DFT results

Crystal  Case  Method  Remark  Result
Si3N4 on the polar faces of GaN  Ga atom (bonded to 3 N at 1.98 to 2.06 Å and 1 Ga at 2.61 Å; 1.8 Å from the defect's centre; 6.1 Å into the GaN from the interface at the Ga face (0001) of GaN) at an N vacancy (charge -1; 6.0 Å into the GaN from the interface at the N face (000-1) of GaN) in a stack  HSE06 ΔSCF  atoms' shifts narrowly missed their lab check; one small model of the interface  E$_{B}$(Ga 2p) − ⟨E$_{B}$⟩(Ga 2p inside defect-free GaN) -0.92 eV
amorphous In-Ga oxide (In:Ga = 1:5)  metal with a share of the trapped electrons at interstitial H (charge -1; with two electrons trapped on metals)  HSE06 ΔSCF on r²SCAN geometries  not checked against measurements; a learned potential made the glass; without the cell's charged background, about 0.2 eV higher per unit of positive charge; some sites may ionize in a larger cell; some sites aren't minima in HSE06; most sites include a lasting rearrangement of the glass; most sites are probably less stable than at charge +1  Ga 2p binding energy minus its mean value in the defect-free film (averaged over 35 Ga sites) -0.56 eV; minimum Ga 2p core-level shift (CLS) across 35 Ga sites, referenced to the mean Ga binding energy in the defect-free film -1.59 eV; XPS binding-energy shift of Ga 2p from the gallium average in the defect-free film (highest value among 35 sites where the probed atom is Ga) -0.10 eV; Ga 2p core-level shift (CLS) averaged over the 32 sites with 3 O as bonded neighbours and referenced to the mean Ga binding energy in the defect-free film -0.57 eV; Ga 2p core-level shift (CLS) averaged over the 3 sites with 4 O as bonded neighbours and referenced to the mean Ga binding energy in the defect-free film -0.42 eV
GaSb  vacant Ga site, charge -3, atom: Ga with 4 Sb at 2.63 to 2.68 Å, 4.2 Å from the defect  HSE06 ΔSCF on r²SCAN geometries  such values missed their lab check, which had only other elements; one k-point can split like atoms by about 0.3 eV  Ga 2p core-level binding energy shift from the defect-free crystal -0.69 eV